DFT results

When the (0001) face of α-quartz (SiO$_{2}$), originally adsorbate-free and capped by Si-O-Si bridges, with 7.0 × 10¹⁴ O atoms/cm² each replaced by 2 F (1.44 nm² surface cell) is calculated with rev-vdW-DF2//r²SCAN+rVV10 (remark: a rebuilt layer, which a real surface needn't reach), the shift of the vacuum level from the unmodified surface (against the potential deep in the slab) is 0.58 eV.